DFT results

When the reaction H(g) + Cl* → HCl(g) (abstraction by a radical) at a surface Si atom on Cl-covered Si(111) (1.15 nm² cell) is calculated with HSE06-D3(BJ)//r2SCAN+rVV10 with a CCSD(T) cluster correction (remark: r2SCAN+rVV10 missed its lab check on barriers), the E_a (relative to the adsorbed state) is 0.51 eV, the E_TS relative to separated reactants is 0.49 eV, the E_b,rev referenced to the adsorbed products is 1.14 eV and the energetic span of the reaction path, desorption included (largest rise from any state to a later one) is 0.51 eV. We ran r2SCAN-D4//ωB97X-D3(BJ) on the electron-induced cleavage of a free PtO(OH)₂ molecule into neutral PtO(OH), the OH⁺ fragment ion and 2 outgoing electrons (remark: not checked against measurements) and found that its E_th (thermochemical, 0 K) is 15.32 eV. When tetragonal (P42/nmc) ZrO2 with Sn on 37.5% of the cation sites (stress-free, one quasi-random Zr20Sn12O64 cell) is calculated with r2SCAN+rVV10, the mean q_B(Sn) is 2.59 e, the mean q_B(Zr) is 2.70 e and the mean q_B(O) is -1.33 e. When an In atom (with a share of the trapped electrons; neighbours O at 2.10, 2.12, 2.13 and 2.42 Å; nearest metal In at 2.67 Å; 2.7 Å from the defect) at interstitial H (charge -1; as a hydroxyl; nearest metals Zn at 2.5 Å, Ga at 2.6 Å, Zn at 2.6 Å, Zn at 2.6 Å and In at 2.7 Å) in amorphous In-Ga-Zn oxide (In:Ga:Zn = 3:1:2) is calculated with LAK on r2SCAN geometries (remark: such values missed their lab check, which had only other elements; a learned potential made the glass; it may ionize in a larger cell; metals trap two of the electrons, and in HSE06 such forms are almost never as stable as charge +1; includes a lasting rearrangement of the glass), the ¹¹⁵In NQCC (C_Q) is 290 MHz and the electric field gradient asymmetry parameter is 0.81. We ran rev-vdW-DF2 on H atom adsorbed on Ir(111) at an I precoverage of 3.9 nm⁻² (periodic surface cell of 1.03 square nanometres) and found that its minimum adsorbate–surface H–Ir distance is 1.60 Å. We ran HSE06-D3(BJ)//r2SCAN+rVV10 on the etch step (*GeF)(*Si)2SiF + HF(g) → (*Si)2SiF2 + *GeHF (HF breaking the Si-Ge dimer bond) on (100)-oriented Si₀.₅Ge₀.₅ with a 2×1 surface whose dimer atoms each carry one F (Si site, nearest neighbors before the step: F 1.60 Å, Si 2.35 Å, Si 2.36 Å, Ge 2.47 Å, bond broken: 2.47 Å, cell area: 1.22 nm²) (remark: its k-points omit Γ, so the gap may be too wide; one random arrangement of the alloy) and found that its calculated band gap of the thin slab before the reaction step, including surface states is 1.82 eV, its E_HOMO − E_vac of the slab before reaction is -7.38 eV, its E_LUMO − E_vac of the slab before reaction is -5.55 eV, its calculated band gap of the thin slab at the transition state, including surface states is 1.80 eV and its calculated electronic gap of the thin slab model with surface-bound products, counting surface states is 1.92 eV. When C at the O position in beta-gallium oxide (O site with Ga coordination number 3 and average bond distance 1.91 Å, supercell moment 0 μB for charge +4, 1 μB for charge +3, metastable atomic arrangement for charge +4) is calculated with DD-r2SCAN (remark: it has rearranged away from the named sites; one charge is never the lowest (negative U); an unsure charge correction; such values missed their lab check), the reorganisation energy λ for q = +4, starting at the q = +3 equilibrium geometry is 1.67 eV, the Huang–Rhys factor for lattice relaxation after the charge-state change +3 → +4, evaluated in charge state +4 is 43, the effective vibrational quantum ħΩ at charge +4 along the generalized coordinate Q between charge states +4 and +3 is 35 meV, the reorganisation energy λ for q = +3, starting at the q = +4 equilibrium geometry is 1.59 eV, the Huang–Rhys factor for lattice relaxation after the charge-state change +4 → +3, evaluated in charge state +3 is 38 and the effective vibrational quantum ħΩ at charge +3 along the generalized coordinate Q between charge states +4 and +3 is 37 meV. We ran DFT-PBEsol on the Al vacancy on the Al-terminated (101) surface of Os₂Al₃-type Ru₂Al₃ (unreconstructed surface, lowest-energy termination) (remark: not checked against measurements; this ideal face wouldn't be stable in equilibrium; uses lower magnetic states in which it wasn't relaxed) and found that its effective formation energy (stoichiometric bulk reference, 300 °C) is 1.02 eV. When a Zn atom (bonded to 4 O; 3.19 Å from the defect) at interstitial H (charge -1; as H on metal; nearest metals In at 1.8 Å, In at 2.8 Å, Ga at 3.0 Å, Zn at 3.2 Å and In at 3.3 Å) in InGaZnO₄ in a low-density amorphous state at 5.24 g/cm³ is calculated with HSE06 on r2SCAN geometries (remark: such values missed their lab check; a learned potential made the glass; usually not the lowest form at this charge; includes a lasting rearrangement of the glass), the ⁶⁷Zn C_Q is 31.4 MHz. When the electron-attachment-induced fragmentation of vapor-phase IrF₂Cl into IrF₂⁻ and neutral Cl is calculated with ωB97M-V//ωB97X-D3(BJ) (remark: not checked against measurements), the E_th (thermochemical, 0 K) is -0.10 eV. We ran r2SCAN+rVV10 on the band of the C-H stretch of CH bonded to three C (one mode per cell) at the reacting site before the step C-H* + HfCl4 → C-HfCl3* + HCl on diamond C(111):H surface (one H per top-layer C) (slab model with a cell area of 0.9 nm²) (remark: not checked against measurements) and found that its infrared intensity I_⊥ (per cell, field perpendicular to the surface plane) is 15 km/mol. We ran DFT (LDA) on w-AlN:Gd with Gd at 8.33% of cation sites (film orientation (0001), +3% biaxial strain, Al₄₄Gd₄N₄₈ simulation cell, one quasi-random structure) (remark: not checked against measurements) and found that its a-axis lattice parameter is 3.246 Å and its cell length c is 4.879 Å. We ran ωB97X-D3(BJ) on the reactant complex of the gas-phase ligand exchange Al(CH3CH(CH3)O)(CH3)2 + SiH3N(CH3)2 → Al(N(CH3)2)(CH3)2 + SiH3OCH(CH3)2 (singlet state) and found that its r(Al–O) of the scissile bond is 1.80 Å, its Mayer bond order of the Al–O bond broken in the reaction is 0.70, its r(Si–N) of the scissile bond is 1.86 Å, its Mayer bond order of the Si–N bond broken in the reaction is 0.78, its Al–N distance (bond formed in the reaction) is 1.98 Å and its bond order (Mayer) of the Al–N bond formed on going from reactants to products is 0.57. When a pair of neutral Mg and Ge atoms in vacuum (head-on impact, CM-frame energies, lowest electronic state obtained) is calculated with scalar-relativistic Hartree-Fock (remark: not checked against measurements), the minimum internuclear distance at a collision energy of 1 eV is 2.028 Å, the minimum internuclear distance at a collision energy of 3 eV is 1.842 Å, the minimum internuclear distance at a collision energy of 10 eV is 1.541 Å, the minimum internuclear distance at a collision energy of 30 eV is 1.203 Å, the minimum internuclear distance at a collision energy of 100 eV is 0.900 Å and the minimum internuclear distance at a collision energy of 300 eV is 0.682 Å. We ran ωB97M(2)//PBE0-D3(BJ) on gaseous Fe(triaz)3 (triaz: 1,3-diisopropyltriazenido) (remark: a ground state's spin is unsure) and found that its energy of the sextet relative to the doublet is 95.2 kJ/mol and its energy of the quartet relative to the doublet is 96.5 kJ/mol. When an O atom (bonded to 2 In and 1 Ga; 3.18 Å from the defect) at interstitial H (charge -1; as H on metal; nearest metals In at 1.7 Å, Ga at 2.3 Å, In at 3.0 Å, Ga at 3.2 Å and Ga at 3.2 Å) in amorphous oxide of In and Ga in the atomic ratio 3:1 is calculated with DFT-r2SCAN (remark: such values missed their lab check; a learned potential made the glass; the structure isn't a minimum in HSE06; usually not the lowest form at this charge; includes a lasting rearrangement of the glass), the ¹⁷O QCC (C_Q) is 2.97 MHz and the electric field gradient asymmetry parameter is 0.83. We ran B2GP-PLYP-D3(BJ)//ωB97X-D3(BJ) on the gas-phase ion-pair formation e⁻ + InCl2(StBu) → InCl(StBu)⁺ + Cl⁻ + e⁻ (remark: not checked against measurements) and found that its E_th (thermochemical, 0 K) is 7.27 eV. We ran rev-vdW-DF2 on solid Ga(C17H32N3)(Me)2 (C17H32N3 has SMILES CCN(CC)C(=NC1CCCCC1)[N-]C1CCCCC1) (molecular crystal, SG C2/c, 2 f.u./primitive cell, hypothetical packing modeled on the Al analog) and found that its density ρ is 1.227 g/cm3 and its unique-axis cell parameter is 10.417 Å. We ran r2SCAN-D4/SMD//B3LYP-D4 with no outer waters and a literature proton hydration energy on the aqueous equilibrium [Zr(OH)4(H2O)2] + NO3⁻ + H⁺ ⇌ [Zr(NO3)(OH)3(H2O)2] + H2O (ligand, in any protonation state: nitrate) (remark: not checked against measurements, and ωB97M-V/SMD's mean absolute error on binding constants is 8.1 log units) and found that its decadic logarithm of K_eq at 25 °C is 5.5. When Ti at the coincidence-site interface joining Ru(0001) to TiN(001) (area per solute 1.01 nm², supercell with 16:11 surface cells, rotation angle 4.3°, in-plane strains in TiN of 3.1% and -0.2%) is calculated with RPBE (remark: the same calculation in r2SCAN missed its lab check; an idealized interface, with no sites tried inside the TiN), the Rice-Wang change in work of separation per solute atom, solute on the Ru fracture surface (negative if embrittling) is 0.20 eV. We ran ωB97M-V/C-PCM//B3LYP-D4 with no outer waters and a literature proton hydration energy on the aqueous half-reaction [NiCl3(H2O)3] + e⁻ ⇌ [NiCl3(H2O)3]⁻ (remark: the same calculation in ωB97M-V/SMD missed its lab check; spin-contaminated) and found that its standard reduction potential on the SHE scale is 2.52 V. When Mn at the Rh(111)/α-quartz SiO₂(0001) coincidence interface with O-terminated SiO₂ (solute at the most open of the Rh sites, 0.81 nm² of interface per solute, matching 13:4 surface unit cells, rotated 13.9°, SiO₂ at -1.5% and -1.5% strain) is calculated with DFT-r2SCAN (remark: not checked against measurements; an idealized interface, with no sites tried inside the SiO2), the segregation energy ΔE_seg from a bulk Rh substitutional site (negative if bound) is -0.60 eV. When reacted SiH2Cl2 (split into ClH2Si (on Ni and Si) and Cl (on Si)) on bare NiSi(010), in the setting Pnma, whose b is the shortest axis (coverage 0.89 per nm²) is calculated with r2SCAN on r2SCAN+rVV10 geometries (remark: the thin slab distorts; the surface is metastable, as it has a lower form; other products may be lower), the adsorbate-modified work function is 4.77 eV. We ran RPBE//rev-vdW-DF2 on the reaction Mo(N(CH3)2)2* → Mo(N(CH3)2)* + N(CH3)2* on Si-terminated hexagonal MoSi2(10-11) (remark: only an estimate, as no saddle converged) and found that its intrinsic activation energy of the surface step, from the adsorbed reactant is 0.22 eV. We ran CCSD(T)//ωB97X-D3(BJ) on the reaction SiH₂ClI(g) + e⁻ → SiH₂I⁺(g) + Cl(g) + 2e⁻ (remark: not checked against measurements) and found that its E_th (thermochemical, 0 K) is 12.17 eV. When a substrate-free ZrO₂ film 6 cation layers thick, cut parallel to the (101) plane of the tetragonal P42/nmc crystal (indexed on a 3.6 × 3.6 × 5.2 Å cell, 1×2 cell, bare, doped with 2 Y for Zr and 1 O vacancy per 91 Å² cell, dopants in the outermost cation layer) is calculated with one-shot HSE06 on r2SCAN+rVV10 orbitals and geometries (remark: not checked against measurements), the dopant formation energy with bixbyite Y₂O₃ as source and monoclinic ZrO₂ as sink is -0.861 eV per Y. We ran rev-vdW-DF2 on surface-bound SiH₃N(CH₃)₂ on silicon-terminated TaSi₂(10-12) (remark: this method missed its lab check on binding energies; some starts fell apart, so it may be short-lived) and found that its ΔG_ads (harmonic approximation, 200 °C, 10 Pa) is -0.19 eV, its ΔG_ads (harmonic approximation, 300 °C, 10 Pa) is 0.11 eV and its ΔG_ads (harmonic approximation, 400 °C, 10 Pa) is 0.41 eV. When the reaction Rh(CH2CHCHCH2)(Cp)* → Rh(Cp)* + CH2CHCHCH2* on Rh(211) is calculated with harmonic transition-state theory on RPBE//rev-vdW-DF2 (remark: DFT didn't follow the whole path), the log10 k_f(200 °C) in s⁻¹ is 12.7, the log10 k_f(300 °C) in s⁻¹ is 12.7, the log10 k_f(400 °C) in s⁻¹ is 12.8, the lg(k_rev/s⁻¹) at 300 °C, site-normalised, unit coverages is -2.0 and the common logarithm of the reaction probability per molecule striking the surface from the gas at 300 °C is 0.0. When the F⁻ + CF₃CFCF₂CF₂CF₂CF₃⁺ (rearranged) ion-pair channel of gas-phase C₆F₁₄ under electron impact (parent molecule: perfluorohexane) is calculated with B2GP-PLYP-D3(BJ)//ωB97X-D3(BJ) (remark: not checked against measurements), the E_th (thermochemical, 0 K) is 10.88 eV. When diffusion of Ru-site Ge via Ru vacancies in ruthenium (path: the lowest for long-range travel) is calculated with RPBE (remark: a rival form or path lies close; the same calculation in PBEsol missed its lab check), the lowest eigenvalue of the saddle-point elastic dipole tensor relative to the orientation-averaged ground state (positive for lattice expansion) is -1.2 eV, the intermediate principal value of the saddle-point elastic dipole tensor relative to the orientation-averaged ground state (positive = expansive) is 2.4 eV and the highest principal value of the activation elastic dipole tensor (saddle point minus orientation-averaged ground state, positive for expansion) is 11.2 eV. We ran r2SCAN+rVV10//rev-vdW-DF2 on Mo(CH3NCH2)(N(CH3)2)3 adsorbed on Si-terminated Mo5Si3(110) (remark: the same calculation in rev-vdW-DF2 missed its lab check) and found that its reaction energy to form it from solid molybdenum and gaseous CH₄, NH₃ and H₂ is 7.63 eV. We ran r2SCAN+rVV10 on HI on the (101) face of low-cristobalite SiO₂ bearing 4.9 single silanol groups per nm² (coverage 0.61 × 10¹⁴ cm⁻², molecular state) and found that its shortest I-H···O hydrogen bond length, from adsorbate H to acceptor O is 1.75 Å and its largest change in iodine-hydrogen bond length on adsorption is 0.046 Å.